CoTi2Si2(100) slab [P4/mbm], 5.9 Å slab
functional: r²SCAN
density of states within about 0.2 eV of the Fermi level: 0.735 states/eV per atom

Fe4IrAl5, (110) surface slab, about 8 Å thick, with indium in place of the outermost aluminum
functional: r²SCAN
density of states within about 0.2 eV of the Fermi level: 0.478 states/eV per atom
spin polarisation near the Fermi level: -25.22 %
largest spin moment on one atom: 2.749 μB

WTi2VC4(11-20) slab [R3m], 7.5 Å slab
functional: SOGGA
density of states within about 0.2 eV of the Fermi level: 0.414 states/eV per atom

BaAg2Al(10-10) slab [P63/mmc], 7.9 Å slab
functional: r²SCAN+SOC
remark: doubtful
density of states within about 0.2 eV of the Fermi level: 0.694 states/eV per atom

Ca3NiIn3Ge2 [P-62m]
functional: r²SCAN+rVV10
density of states within about 0.2 eV of the Fermi level: 0.257 states/eV per atom

IrSi(010) slab [P21/c], 6.8 Å slab
functional: PBEsol
density of states within about 0.2 eV of the Fermi level: 0.358 states/eV per atom

Ta3Mo3C4 [P4mm], (110) surface, 4.4 Å film
functional: SG4
density of states within about 0.2 eV of the Fermi level: 0.390 states/eV per atom

Ti2TaW2Mo4(001) slab [C2/m], 6.7 Å slab
functional: r²SCAN
density of states within about 0.2 eV of the Fermi level: 1.040 states/eV per atom

9R Cu
functional: r²SCAN
density of states within about 0.2 eV of the Fermi level: 0.296 states/eV per atom
mean Fermi velocity: 10.34 10⁵ m/s

Pt6AuCu5 [Immm], (001) surface, 11.6 Å film
functional: GAM
remark: doubtful
density of states within about 0.2 eV of the Fermi level: 0.874 states/eV per atom

Ni3In [I4/mmm]
functional: PBEsol+SOC
remark: doubtful: the average over energy may be far from the value at the Fermi level itself, and can even change the other way
density of states within about 0.2 eV of the Fermi level: 1.345 states/eV per atom

ZrTi2Te6 [P-31m]
functional: LDA
density of states within about 0.2 eV of the Fermi level: 0.496 states/eV per atom

BaCuGa2 [Cmcm], (001) surface, 3.5 Å film
functional: r²SCAN+D3(BJ)-ATM
density of states within about 0.2 eV of the Fermi level: 0.882 states/eV per atom

ScZr4N4 [I4/m]
functional: r²SCAN+SOC
density of states within about 0.2 eV of the Fermi level: 0.359 states/eV per atom

AgCu2Zn3 [P4/mmm], (110) surface, 6.0 Å film
functional: r²SCAN
remark: doubtful
density of states within about 0.2 eV of the Fermi level: 0.311 states/eV per atom

Ti2In5, (100) film, about 10 Å thick, with Cd for the outermost In
functional: r²SCAN
remark: doubtful
density of states within about 0.2 eV of the Fermi level: 0.662 states/eV per atom

SrCuIn3(100) slab [I4mm], 4.5 Å slab
functional: r²SCAN+SOC
density of states within about 0.2 eV of the Fermi level: 0.762 states/eV per atom

CaNbB4 [P6/mmm], (11-20) surface, 7.7 Å film
functional: LDA
density of states within about 0.2 eV of the Fermi level: 0.408 states/eV per atom

Ca2N2I [C2/c]
functional: LDA
density of states within about 0.2 eV of the Fermi level: 0.427 states/eV per atom

V2CrCo(110) slab [P4/mmm], 8.1 Å slab
functional: N12
density of states within about 0.2 eV of the Fermi level: 1.225 states/eV per atom
spin polarisation near the Fermi level: 11.07 %
largest spin moment on one atom: 0.644 μB

NiSnSb [R-3m], (0001) surface, 21.1 Å film
functional: r²SCAN
density of states within about 0.2 eV of the Fermi level: 0.506 states/eV per atom

Sr2Au(001) slab [Pnnm], 4.5 Å slab
functional: HSE06
density of states within about 0.2 eV of the Fermi level: 0.729 states/eV per atom

Hf3ZrPd2(110) slab [P4mm], 9.3 Å slab
functional: rev-vdW-DF2
density of states within about 0.2 eV of the Fermi level: 0.905 states/eV per atom

HfPtNiIn [F-43m]
functional: r²SCAN
density of states within about 0.2 eV of the Fermi level: 0.598 states/eV per atom
mean Fermi velocity: 4.760 10⁵ m/s